r2SCAN + SOC run on K4Nb2Si8O23 (P-1, No. 2) finished: r2SCAN-calculated gap including spin-orbit effects = 4.52 eV